GFN1-xTB (tight binding) gives SiGeC3 (#8) a volume of 11 Å^3/atom. PET-OMAD-S (machine-learned potential) predicts that ordered YSc0.5In0.5N2 (#139) (at 9 GPa) has a volume of 13 Å^3/atom. LDA (VWN) gives Ti2PtNiGe2 (R3m) (+2% uniaxial strain along [0001], other dimensions held) a calculated VBM–CBM gap of 0.7 eV. HSE06 gives AgCuF6 (#148) (under biaxial strain of -1.2% in the (11-20) plane) a lowest optical phonon frequency at Γ (imaginary shown as negative) of 128.0 cm-1. HSE06 predicts that Sr2SeF2 (#139) (fixed Ba2SeF2 cell) has a calculated lowest direct bandgap of 3.051 eV. r²SCAN+SOC predicts that Ta2NbWRu2 (Cmmm) (-1.5% uniaxial strain along [001]) has an electronic density of states near the Fermi level (within about 0.2 eV) of 0.636 states/eV per atom. PBEsol predicts that InAlBP3 (#8) (uniaxially strained by +2.4% along [010]) has an a-axis length of 12.37 angstrom, a b of 3.743 angstrom, a c lattice constant of 5.362 angstrom, a calculated density of 3.640 g/cm3, a mean NN distance of 2.151 angstrom and a distance from aluminum to the closest atom in its first coordination shell of 2.353 angstrom. r²SCAN+SOC gives TiMoCN (#166) a volume of 10 Å^3/atom. PBEsol gives ScZrN (#187) (remark: without LO-TO splitting) a highest Γ-point phonon frequency of 554 cm-1. vdW-DF-cx gives Au3Pd (#69) an electronic density of states near the Fermi level (within about 0.4 eV) of 0.321 states/eV per atom. PET-MAD-S 1.6 (machine-learned potential) predicts that disilicon dinitride oxide (Si2N2O) (#36) (under biaxial strain of +1.6% in the (100) plane) has an E_strain of 5.432 meV/atom and an average in-plane normal stress (+ tensile, − compressive) of 4.639 GPa. PBEsol gives SrIn5Pd2 (#71) a bulk modulus B0 of 67 GPa. r2SCAN gives CaNbO3 (#74) a calculated density of 4.870 g/cm3, a mean NN distance of 2.096 angstrom, an a-axis length of 5.619 angstrom, a b of 7.840 angstrom, a c lattice constant of 5.604 angstrom and a mean bond length between the Ca site and its 12 nearest neighbours of 2.814 angstrom. r2SCAN gives YHfAg4 (Cmmm) a calculated density of 9.813 g/cm3, a mean NN distance of 2.931 angstrom, an a-axis length of 5.129 angstrom, a b of 9.009 angstrom, a c lattice constant of 5.119 angstrom and a mean bond length between the Hf site and its 10 nearest neighbours of 2.975 angstrom. PET-MAD-S 1.6 (machine-learned potential) gives Sc2S2Se (#71) a heat of formation of -2.1 eV/atom. SevenNet-0 (machine-learned potential) gives YIrInGa4 (P4/mmm) an elastic stiffness constant C44 of 16.75 GPa, a Hill-averaged Poisson ratio of 0.402, a polycrystalline P-wave velocity of 3.677 km s⁻¹, a speed of sound (shear waves, polycrystal) of 1.487 km s⁻¹ and an elastic Debye temperature θD of 186.4 K. HSE06 predicts that MgMnCo2 (#123) (under biaxial strain of -0.75% in the (001) plane) (remark: doubtful: it relaxed to a cell whose proportions differ from the given one's by over 8%) has a total magnetic moment per atom of 1.9 μ_B/atom. PBEsol predicts that SrAg2PbCl6 (#148) (uniaxially strained by +0.75% along [1-100]) has a volume of 28 Å^3/atom. PBEsol+SOC predicts that BaFeTeO6 (P312) has a total magnetic moment per atom of 0.2 μ_B/atom. r2SCAN gives YInN2 (#141) (remark: without LO-TO splitting) a highest Γ-point phonon frequency of 506 cm-1. HSE06 gives Cu3InC (#221) (fixed Ni3InC cell) (remark: without LO-TO splitting) a highest Γ-point phonon frequency of 721 cm-1. PBEsol predicts that SrPd2GeP (#107) has an electron-phonon resistivity at 300 K of 29 micro-ohm cm. r2SCAN gives ordered In0.5GaAl0.5NAs (#6) (at 2 GPa) an electronic density of states near the Fermi level (within about 0.2 eV) of 0.120 states/eV per atom. LDA gives ordered HfTa0.5Nb0.5Ge (#71) ([001], [010] shear strain component = +1.5%) an electronic density of states near the Fermi level (within about 0.2 eV) of 0.448 states/eV per atom, an E_strain of 0.955 meV/atom and a shear component of the stress tensor of 1.161 GPa. TASK predicts that CdCN2 (R-3m) (-1.5% biaxial strain in the (11-20) plane) has a calculated lowest direct bandgap of 4.008 eV. As measured, HfSiO4 (I41/amd) has a density of 6.97 g/cm³ (hafnon (zircon type)) and a = 6.572, c = 5.963 Å (zircon). r2SCAN predicts that zircon-type hafnium orthosilicate has a calculated density of 7.009 g/cm3, a mean NN distance of 1.704 angstrom, an a-axis length of 6.556 angstrom, a c lattice constant of 5.966 angstrom and an average distance between Hf and its 8 nearest neighbours of 2.182 angstrom. PBEsol gives Pt3Au6ZnHg2 (#35) (under biaxial strain of +2% in the (100) plane) (remark: without LO-TO splitting) a highest Γ-point phonon frequency of 169 cm-1. LDA+SOC predicts that MoZnAl2 (I-4m2) has a volume of 14 Å^3/atom. r2SCAN predicts that Lu2ZrIn (#123) (fixed Sc2ZrIn cell) has a mean NN distance of 3.126 angstrom and a mean bond length between the Lu site and its 12 nearest neighbours of 3.210 angstrom. OFR2 predicts that SrZn2InSi (C2) has a calculated VBM–CBM gap of 0.0 eV. DD-r²SCANH predicts that ordered Mg0.2Cd0.8S0.4Se0.6 (#160) has a calculated VBM–CBM gap of 2.2 eV. HSE06 predicts that cubic perovskite BaMoO3 (Pm-3m) (+0.5% uniaxial strain along [001]) has a calculated VBM–CBM gap of 0.0 eV.